Simulation summary

compound	symmetry	case	method	remark	substitution energy [eV]
Pt4Ti3ZrSi4	Pm	vanadium-for-Ti substitution (site 1 of 3), 1 out of 6	DFT (PBEsol)	-	1.23
D022 vanadium trialuminide	-	Pd-for-Al substitution (site 1 of 2), 1 out of 27	WC	doubtful: it includes the strain energy of another functional's geometry	0.13
Ni5ZrAs	P4/mmm	Sn-for-As substitution, 1 out of 4	vdW-DF-cx	doubtful: it includes the strain energy of another functional's geometry	0.97
gahnite (zinc aluminate)	-	As-for-Zn substitution, 1 out of 4	DFT (PBEsol)	-	4.69